Calculations on a (100)-oriented surface of maslovite (BiPtTe) (sites: 1) with RPA, on RPBE's structures yield an E_ads(H) from the RPA of -0.29 eV.
Calculations on the (10-14) surface of ScTaC2 (R-3m) (sites: 1) with RPA, on RPBE's structures yield an E_ads(H) from the RPA of -0.62 eV.
With RPA, on RPBE's structures, we obtain for a (001)-oriented S1 Se1 Si1 Zr2 surface (P4/nmm, #129) (sites: 1) an E_ads(H) from the RPA of 0.39 eV, an adsorption energy of CO in the random phase approximation of -0.45 eV and an adsorption energy difference (H minus CO) in the random phase approximation of 0.84 eV.
Calculations on a (11-22)-oriented As1 Lu1 Pt1 surface (P-6m2, #187) (sites: 1) with RPA, on RPBE's structures yield an E_ads(H) from the RPA of -0.36 eV.
Calculations on a (101)-oriented B1 Ni2 surface (I4/mcm, #140) with RPA, on RPBE's structures yield an E_ads(H) from the RPA of -0.29 eV, an adsorption energy of CO in the random phase approximation of -1.31 eV and an adsorption energy difference (H minus CO) in the random phase approximation of 1.03 eV.
With RPA, on RPBE's structures, we obtain for a (001)-oriented C11b NbSi2 surface (sites: 1) an E_ads(H) from the RPA of -0.44 eV.
Calculations on a (110)-oriented Rb3 Se4 V1 surface (I-43m, #217) (sites: 1) with the study of adsorption in the RPA (on RPBE's orbitals and r²SCAN's structures) yield an E_ads(H) from the RPA of 0.64 eV.
Calculations on the (111) surface of NiSi2 (Fm-3m) (sites: 2) with RPA, on RPBE's structures yield an E_ads(H) from the RPA of -0.20 eV, an adsorption energy of CO in the random phase approximation of 0.32 eV and an adsorption energy difference (H minus CO) in the random phase approximation of -0.51 eV.